DFT results

compound  space group  system  functional  remark  result
BaSr₃Co₂Pd₂N₂  Fmmm  -  SevenNet-0 (machine-learned potential)  -  formation energy -0.46 eV/atom
YInSiGeO₇  P1  -  DFT (LDA)  doubtful  hole mass (harmonic mean over directions) 2.038 m_e
Cd₃STe₂  Imm2  -  PET-MAD-S 1.6 (machine-learned potential)  -  formation energy -0.64 eV/atom
Ag2BiAsO6  C2  +2.4% uniaxial strain along [100], other dimensions held  DFT-PBEsol  -  lowest optical phonon at the zone centre (negative if imaginary) 61.65 cm⁻¹
Al₅AsSb₄  R3m  uniaxial strain ε = +2% along [11̄00]  DD-r²SCANH+SOC  -  calculated band gap 0.99 eV
Y₃CoAl₃Sn₂  P6̄2m  -  DFT-r2SCAN  -  volume 21.3 Å³/atom
CaMg5Se6  C2/m  -  PBE0  -  calculated smallest direct gap 4.046 eV
MgWF₆  Fm3̄m  -  DFT-r2SCAN  -  formation energy -2.91 eV/atom
AuCuCoSn  P3m1  -  HSEsol  -  volume 16.5 Å³/atom
MgCdZn₂O₄  Amm2  -  DFT (LDA)  -  mean electron effective mass 0.16 m_e
C₅Bi₄  R3c  -  rVV10  -  bulk modulus 44 GPa
CsRbV2N4  F-43m  +1% uniaxial strain along [110]  DD-RSH-CAM  -  calculated band gap 1.37 eV
Sc₃Se₂S  Immm  uniaxial strain ε = -1% along [001]  DFT-HSE06  without LO-TO splitting  highest zone-center phonon frequency 383 cm-1
LiSrRhF₆  P312  -  HISS  -  bulk modulus 62 GPa
B₅N₂P₂As  Cm  -  r²SCAN+SOC  -  volume 9.5 Å³/atom
Si₂CGe  Pmm2  under uniaxial strain of -2.25% in the [010] direction, other dimensions fixed  GFN1-xTB (tight binding)  -  calculated band gap 0.00 eV
BaSr₅S₂Se₄  Cm  -  DFT (LDA)  doubtful  mean electron effective mass 0.38 m_e
L12 LaPb₃  Pm3̄m  -  rSCAN  -  density of states within about 0.4 eV of the Fermi level 0.568 states/eV per atom
IrPt₂Al₂  P3̄m1  -  DFT-r2SCAN  -  lowest optical phonon at the zone centre (negative if imaginary) 121.6 cm⁻¹
ReAg8  I4/mmm  -  vdW-DF2  -  density of states within about 0.2 eV of the Fermi level 0.622 states/eV per atom; spin polarisation near the Fermi level -40.18 %; largest spin moment on one atom 2.261 μB
K₂NaIrH₆  Fm3̄m  +1.6% (110) biaxial strain  DFT-PBEsol  -  static dielectric constant 9.5
Nb₃Mo₃Al₂  R32  -  DFT-HSE06  -  calculated band gap 0.00 eV
Au₂AgZn  P4mm  -  DFT-PBEsol  -  elastic constant C44 60.86 GPa; Drude plasma energy (mean over directions) 8.217 eV; Drude plasma energy (in the basal plane) 8.279 eV; Drude plasma energy (along c) 8.092 eV; resistivity times mean free path, ρλ (mean over directions) 9.072 10⁻¹⁶ Ω m²; resistivity times mean free path, ρλ (in the basal plane) 8.736 10⁻¹⁶ Ω m²
Zn2CdAl2  I4/mmm  on the lattice of Zn2InAl2  DFT-PBEsol  -  density of states within about 0.2 eV of the Fermi level 0.407 states/eV per atom; Drude plasma energy (mean over directions) 8.432 eV; Drude plasma energy (in the basal plane) 8.864 eV; Drude plasma energy (along c) 7.492 eV; resistivity times mean free path, ρλ (mean over directions) 7.898 10⁻¹⁶ Ω m²; resistivity times mean free path, ρλ (in the basal plane) 7.468 10⁻¹⁶ Ω m²